First-principles data

According to transition-state theory on rev-vdW-DF2//r²SCAN+rVV10, tetrakis(dimethylamido)hafnium adsorbed on a full inhibitor layer of butanethiol (bound by BuSH → C4H9S* + ½ H2; 5.7 per nm²), less one molecule per cell, on clean ruthenium (0001) surface (1.57 nm² slab cell, gas phase at 10 Pa) (remark: not checked against measurements; with estimated vibrations) has a log10(θ) at adsorption-desorption equilibrium for the intact molecule, 250 °C, reactions ignored of -10.3. According to LDA on r²SCAN+rVV10 geometries, Li-site Fe at the (11-20) 180° domain boundary in R3c LiNbO3 (wall of Y type, charge +2, defect at (0.25, 0.25, 0.25) in the non-polar parent phase's rhombohedral cell, coverage of one defect per 82 Å² of wall) (remark: not checked against measurements; uncorrected for its images' field, which can attract the wall) has an energy of attraction between the defect and the domain wall (negative if they repel) of 0.028 eV and an absolute energy difference between the two domains of 0.002 eV. According to r²SCAN, Br at a vacancy trap site in Ir (space group Fm-3m, #225) (equilibrium vacancies, 1 bar HBr + 1 bar H2, compound formation excluded) (remark: not checked against measurements) has a log₁₀ solubility of Br (Br/host atomic ratio) at 100 °C of -76.9, a log₁₀ solubility of Br (Br/host atomic ratio) at 400 °C of -44.3 and a log₁₀ solubility of Br (Br/host atomic ratio) at 800 °C of -29.1. According to HSE, a Ti-on-Si substitution in β-Si3N4 (space group P6_3/m, #176) (remark: the carriers may be the host's own; a charge may not be stable; a further charge may be stable; this method missed its lab check) has a minimum stable charge q_min of -2 e. At the PBEsol ΔSCF on r²SCAN+rVV10 geometries level, a C atom (in CH3; bonded to 3 H, and to 3 Mo of the surface; one of 2 alike) of reacted GaMe3 (split into CH3Ga (on Mo) and 2 × CH3 (on Mo)) on bare Mo(110) (coverage 0.89 per nm²) (remark: not checked against measurements; other products may be lower) shows a ΔE_B(C 1s) relative to gas-phase TMGa (C bound to 3 H and Ga), with Φ of the adsorbate-free surface added to the adsorbate's E_B of -0.69 eV. At the r²SCAN+rVV10 level, wurtzite Al0.75Sc0.25N with Be on 2.08% of the cation sites and O on 2.08% of the anion sites (stress-free, one quasi-random Al35Sc12BeN47O cell) (remark: not checked against measurements) shows a unit-cell dimension a of 3.220 Å and a unit-cell parameter c of 4.983 Å. According to LC-ωPBE-D3(BJ)/SMD//B3LYP-D4, aqueous Si-Si hydrolysis in SiGe modeled as the SiH(GeH3)2-SiH3 cluster (3 additional explicit water molecules, pure water, direct pathway without an adduct) (remark: this method missed its lab check; the change with temperature is unreliable) has a log₁₀(k_TST/s⁻¹) per bond (pure H₂O, 80 °C) of -12.2 and a log₁₀(k_TST/s⁻¹) per bond (pure H₂O, 160 °C) of -9.0. According to LAK on r²SCAN geometries, an O atom (bonded to 2 In and 1 Ga; to 3 In and 1 Ga without the defect; 3.70 Å from the defect) at an O vacancy (charge +2; the missing O was bonded to 3 In and 1 Ga; nearest metals In at 2.2 Å, Ga at 2.4 Å, In at 2.4 Å, In at 2.6 Å and Ga at 3.4 Å) in amorphous InGaZnO4 (remark: such values missed their lab check; a learned potential made the glass) has a ¹⁷O quadrupole coupling constant (C_Q) of 4.33 MHz. At the r²SCAN+rVV10//rev-vdW-DF2 level, the dissociation of SiH3OCH(CH2N(CH3)2)(CH3)* into dmap* and SiH3* on the Cu(111) surface (dmap: 1-dimethylamino-2-propoxide) (remark: not checked against measurements) shows a reaction energy with each species adsorbed separately of -0.66 eV. According to HSE06 on r²SCAN+rVV10 geometries, the tetragonal P42/nmc phase of Hf0.5Zr0.5O2 with Si on 3.12% of the cation sublattice and charge-uncompensated vacancies on 1.56% of the O sublattice (stress-free, Zr16Hf15SiO63 SQS supercell, one configuration) (remark: the same calculation in r2SCAN+rVV10 missed its lab check) has an energy relative to the polar orthorhombic Pca2_1 phase of 13.0 meV per formula unit. At the CCSD(T)//ωB97X-D3(BJ) level, the gas-phase dissociative ionization e⁻ + SnEtCl → SnEt⁺ + Cl + 2 e⁻ (remark: not checked against measurements) shows a thermodynamic threshold energy at 0 K of 10.67 eV. At the r²SCAN on r²SCAN+rVV10 geometries level, the reaction Si-O + HF → Si-F + H-O of one molecule with one Si-O bond in a-SiO_x with x = 1.5 (simulation cell: Si44O66) (single site selected for low E_TS, d(Si–O) = 1.66 Å, θ(Si–O–Si) = 121°, attacked Si bonded to 3 O + 1 Si, leaving O to 2 Si) (remark: barely checked against measurements; the glass is a bond-switching model; probably about 0.2 eV too low, to judge by coupled cluster on molecules; the highest of 2 saddles) shows a TS energy (relative to the isolated molecule and bare glass) of 0.35 eV and an energy barrier relative to the most stable pre-reaction complex at the bond of 0.75 eV. At the DD-RSH-CAM level, a Ru-on-Y substitution in yttrium aluminum garnet (Y3Al5O12) shows a shortest Ru–O bond length, q = -3 of 2.13 Å and a Ru off-site displacement, q = -3 of 1.08 Å. At the GGA-PBEsol level, tetragonal (P42/nmc) HfO2 with Cr on 6.25% of the cation sites and compensating vacancies on 1.56% of the O sites (stress-free, one quasi-random Hf30Cr2O63 cell) (remark: not checked against measurements; the tetragonal cell is distorted, and is tetragonal only on average) shows an average high-frequency dielectric constant ε_∞ of 5.15. At the rev-vdW-DF2 level, H2(ads) on HfSi(210) (Si-term., b < c < a) (remark: this method missed its lab check) shows an E_ad (negative = bound) of -0.38 eV. According to TASK, interstitial-type O defect near the boundary of non-crystalline HfO2 on non-crystalline InGaZnO4 (0.5 Å into the amorphous HfO2 from interface 1, bonded to 1 O + 1 Zn at charge +2, bonded to 1 Hf + 1 In + 1 Zn at charge -2) (remark: one site in one model; one charge is only metastable; the glass itself may hold the carrier; its depth differs with its charge; the same calculation in HSE06 missed its lab check) has a thermodynamic charge-state transition energy (+1/0) measured from the valence band top of amorphous InGaZnO4 of -0.04 eV. At the r²SCAN+rVV10 level, the Wulff shape of antipolar orthorhombic (Pbca) ZrO2 (long axis a, with water at a chemical potential of -1.5 eV from a free molecule's energy at 0 K, built from the faces (001), (010), (011), (100), (201), (210), (211)) (remark: not checked against measurements) shows an area share of the (210) faces of 0.0 %. At the r²SCAN+rVV10 level, aluminum-doped Hf0.5Zr0.5O2 in the polar Pca2_1 phase, Al on 6.25% of cation sites with compensating V_O on 1.56% of O sites ((111) film, equibiaxial strain +2%, one SQS realization, cell contents Hf15Zr15Al2O63) shows an average Bader charge of Al of 2.59 e, an average Bader charge of Hf of 2.73 e, an average Bader charge of Zr of 2.69 e and an average Bader charge of O of -1.37 e. At the r²SCAN level, a pair made of a Si-on-Hf substitution and a Si-on-Hf substitution in monoclinic HfO2 (charge 0, C1 symmetry, atom: the defect's Si with the longer distance to its nearest O, with 5 O as neighbours) shows an Einstein frequency along the stiffest axis (all other atoms fixed) of 536 1/cm, an Einstein wavenumber along the intermediate principal axis (all other atoms fixed) of 492 1/cm and an Einstein-oscillator wavenumber ν̃_E for one atom vibrating along its axis of smallest force constant in an otherwise rigid lattice of 413 1/cm. At the r²SCAN level, an Ag-on-Ga substitution in monoclinic Ga2O3 (6-fold O-coordinated Ga site, mean distance 2.00 Å, total magnetic moment 0 μB for q = +2 and 1 μB for q = +1) (remark: one charge would lose its carrier to a band; such energies were too low in their lab check) shows a vertical emission energy for radiative electron capture at charge state +2 of 2.44 eV. According to GGA-PBEsol, Zr-substituted perovskite SrTiO3 (1 Zr on Ti sites per 4 formula units) (stress-free, space group P1, pseudocubic axes a ≤ b ≤ c) (remark: the same calculation in PBEsol on the r2SCAN+rVV10 structure missed its lab check) has a high-frequency dielectric constant along a of 5.62, an optical dielectric constant along the b axis of 5.62 and an ε_∞ (E ∥ c) of 5.46. At the optB88-vdW//rev-vdW-DF2 level, the reaction 21 CuAl2(s) + Cu(hfac)2(g) → 4/3 Al2O3(s) + 10/3 Al4C3(s) + 4 AlF3(s) + 22 CuAl(s) + H2(g) (hfac: hexafluoroacetylacetonate) (remark: this method missed its lab check, putting depositions too far uphill) shows a reaction energy (electronic) of -56.62 eV, a Gibbs free energy of reaction at 200 °C and 1 bar partial pressure of each gas of -54.59 eV, a Gibbs free energy of reaction at 300 °C and 1 bar partial pressure of each gas of -54.05 eV and a Gibbs free energy of reaction at 400 °C and 1 bar partial pressure of each gas of -53.50 eV. At the PBEsol on r²SCAN geometries level, Mn_Ni at the (112) APB in NiAl (space group Pm-3m, #221) (R = 1/2[11-1]) (remark: not checked against measurements; this method finds another magnetic state) shows a ΔE_seg (site adjacent to the fault plane, nearest position, negative = segregation favored) of -0.314 eV. According to HSE, a dangling bond on an N atom bonded to two Si, near Si3N4/polar-Al0.25Ga0.75N interfaces (3.3 Å into the amorphous Si3N4 from interface 2, the N face, (000-1), of Al0.25Ga0.75N against Si3N4, total charge 0, reaction: N• + H2 → N-H + H) (remark: one path at one site in one model; the released atom ends up bonded, not free; an end point may not be fully relaxed; the path dips below its end; not checked against measurements) has a final-state energy on the reaction path, measured from the unreacted neutral dangling bond and isolated H2 of -0.92 eV. According to r²SCAN-D4//ωB97X-D3(BJ), the dipolar dissociation (DD) channel e⁻ + CHBrI → H⁻ + [CBrI]⁺ + e⁻ (gas phase) (remark: not checked against measurements) has a thermodynamic threshold energy at 0 K of 11.41 eV. According to r²SCAN, Ga-site Y at the (0001) ESF in GaN (space group P6_3mc, #186) (charge state 0) (remark: not checked against measurements) has a ΔE_seg (site adjacent to the fault plane, nearest position, negative = segregation favored) of 0.174 eV, a segregation energy at the lowest-energy site near the fault (negative = bound) of 0.015 eV and a change in fault energy per 1% of sites, estimated for a dilute random solid solution of 10.3 mJ/m². According to RPBE//rev-vdW-DF2, an adlayer of Al(CH3) on Co(0001) (0.85 nm² cell) (remark: not checked against measurements) has an E_f per adsorbate at 9.4 nm⁻² (average, referenced to Al(s), CH4(g) and H2(g)) of 0.22 eV and an E_f per adsorbate at 10.6 nm⁻² (average, referenced to Al(s), CH4(g) and H2(g)) of 0.40 eV. According to ωB97M-V//ωB97X-D3(BJ), the gas-phase dissociative ionization e⁻ + AuBr → Au⁺ + Br + 2 e⁻ (remark: not checked against measurements) has a thermodynamic threshold energy at 0 K of 11.45 eV. At the HSE06 on r²SCAN geometries level, an O atom (neighbours Ga at 1.80 Å (which has 3 O), Zn at 1.95 Å (4 O), In at 2.19 Å (6 O); 1.92 Å from the defect) at an O vacancy holding one H (charge 0; as H on metal; the missing O was bonded to 2 In, 1 Ga and 1 Zn; nearest metals Zn at 2.0 Å, In at 2.3 Å, In at 2.3 Å, Ga at 2.3 Å and Ga at 3.3 Å) in amorphous In-Ga-Zn-O (In:Ga:Zn = 4:1:1) (remark: a learned potential made the glass; it may ionize in a larger cell; this form is never the stable one in HSE06) shows a s contribution to the local spin moment in the PAW sphere of 0.006 electrons and a l = 1 projected spin population in the atom's PAW augmentation sphere of 0.056 electrons. At the RPBE//PBE0-D3(BJ) level, the gas-phase reaction Al(N(CH3)2)2(MeCp) → AlH(N(CH3)2)2 + cyclo[C(CH2)CHCHCHCH] (remark: not checked against measurements) shows a molar enthalpy of reaction at 298 K of 100.6 kJ mol⁻¹. According to RPBE on rescaled rev-vdW-DF2 geometries, the Sn_Si defect 3.8 Å beneath the Co/Si-terminated (110) surface of CoSi2 (remark: the same calculation in rev-vdW-DF2 missed its lab check on pure metals) has a substitutional defect formation energy with chemical potentials from solid α-Sn and solid Si of 1.71 eV. At the PBE0-D3(BJ)/SMD//B3LYP-D4 level, aqueous H2O2/F⁻ oxidation of the Ge-Si bond in a Ge(SiH3)(OH)2-SiH3 cluster representing SiGe (stepwise oxidation by 1 molar preassociated etchant with 3 added explicit waters) (remark: this method missed its lab check; no saddle was found, so a constrained structure stands in for it) shows a free energy of the Si–F bond-forming transition state TS1 relative to the isolated reactants at 25 °C of 38.8 kJ mol⁻¹.